Computed values

Compound	Space group	Theory	Calculated E$_{g}$ [eV]
ZnSbAsO6	P42nm	r²SCAN	1.32